Calculated properties

| Compound | Space group | Case | Theory | Result |
|---|---|---|---|---|
| CaK2I4 | C2/m | on the lattice of CaTl2I4 | PET-MAD-S 1.6 (machine-learned potential) | G_Hill 8.09 GPa; Young's modulus (Voigt–Reuss–Hill average) 19.81 GPa; ν_VRH 0.224; longitudinal wave speed c_L in a polycrystal 2.543 km s⁻¹; v_t (polycrystal) 1.517 km s⁻¹; Debye temperature Θ_D from the average sound velocity 143.6 K |
| BaHfS3 | R-3 | - | MACE-MPA-0 (machine-learned potential) | G_Hill 19.04 GPa; Young's modulus (Voigt–Reuss–Hill average) 50.53 GPa; elastic modulus C11 92.64 GPa; elastic modulus C12 51.88 GPa; elastic modulus C13 25.37 GPa; elastic modulus C33 64.62 GPa |